Simulation summary

compound, symmetry, method, remark, ΔEf [eV/atom]
As1 B6 P2 Sb3, P3m1, SevenNet-l3i5 (machine-learned potential), -, 0.18
As2 B2 In1 N1, P3m1, HSE, doubtful: it includes the strain energy of another functional's geometry, 0.18
Co1 Rh2 Se2 Te2, Imma, r2SCAN+rVV10, doubtful: it includes the strain energy of another functional's geometry, -0.32
O2 Sb2 Se1, Immm, HSE, doubtful: it includes the strain energy of another functional's geometry, -0.63